Computed values

r2SCAN+D3(BJ) predicts that trigonal Pt$_2$HfS$_2$Se$_4$ (space group P$\bar{3}$m1) has an energy of formation of -0.92 eV/atom.

r²SCAN predicts that rhombohedral In$_4$BAs$_4$Sb (space group R3m) has a density of states within about 0.2 eV of the Fermi level of 0.062 states/eV per atom.

r²SCAN predicts that triclinic Li$_2$MgSiS$_4$ (space group P1) has a median energy of the optical transitions of 7.438 eV and an energy relative to the I-42m order of 101.4 meV/atom.

Experimentally, unstrained InAs (phase not stated) has a band gap of 0.36 eV (typical value). HSE gives rock-salt indium(III) arsenide (on the lattice of InP) a theoretical band gap of 0.00 eV.

r2SCAN+rVV10 gives monoclinic ordered Sn$_{0.5}$Ge$_{0.5}$O (space group Pc) (+0.5% biaxial strain in the (010) plane) a longest distance from Ge to its first shell of neighbours of 1.937 Å and a strain normal to the (010) plane of -0.314 %.

MACE-MPA-0 (machine-learned potential) gives orthorhombic CuK$_7$O$_4$ (space group Imm2) (remark: doubtful: it relaxed to a cell whose proportions differ from the given one's by over 8%) a shear modulus (Hill average) of 7.17 GPa, a Young's modulus (Hill average) of 18.96 GPa, a Poisson's ratio (Hill average) of 0.323, a longitudinal speed of sound in a polycrystal of 3.484 km/s, a transverse speed of sound in a polycrystal of 1.781 km/s and an elastic Debye temperature of 204.3 K.

M05 predicts that monoclinic Cu$_2$SiSe$_3$ (space group Cc) has a theoretical band gap of 2.24 eV.

r²SCAN predicts that trigonal SnHfZrSe$_6$ (space group P3m1) (remark: doubtful: it includes the strain energy of another functional's geometry) has an energy of formation of -1.19 eV/atom.